Computed values

wurtzite aluminum nitride (P63mc), Y–Si complex (YAl–SiAl), charge 0, spin 1/2, about C1 symmetry, nucleus: Y with 5 N at 2.15 to 2.92 Å, part of the defect, 2.96 Å from the atom with the most spin | HSE (remark: the isotropic part lacks core polarization) | smallest-magnitude principal component of A(⁸⁹Y): -17.5 MHz | ⁸⁹Y hyperfine A-tensor eigenvalue of second-largest magnitude: -19.1 MHz | largest-magnitude principal component of A(⁸⁹Y): -48.8 MHz
C-type yttrium oxide, H–Hf complex (H_{i}–Hf_{Y}), charge -1, spin 1/2, on the Y site with 6 O at a mean 2.28 Å, about C1 symmetry, nucleus: Y with 6 O at 2.27 to 2.36 Å, 3.81 Å from the atom with the most spin | HSE (remark: hardly checked against measurements for such a metal; the orbital term is left out, and may be large; the isotropic part lacks core polarization) | smallest-magnitude principal component of A(⁸⁹Y): -29.3 MHz | ⁸⁹Y hyperfine A-tensor eigenvalue of second-largest magnitude: -29.4 MHz | largest-magnitude principal component of A(⁸⁹Y): -33.8 MHz